First-principles data

compound	space group	case	method	electronic density of states near the Fermi level (within about 0.4 eV) [states/eV per atom]
Sr2IrRh4Sb3 (strontium iridium rhodium antimonide)	#115	-	r²SCAN+SOC	0.661
Yb4Bi3	I-43d	-	HLE17	0.629
TaSe3 (tantalum triselenide)	#11	strontium substitutional on tantalum (site 1 of 2), 1 in every 12 substituted	LDA	0.205
Ca3Ga5 intermetallic	#11	germanium substitutional on gallium (site 1 of 3), 1 in every 20 substituted	r²SCAN+SOC	0.264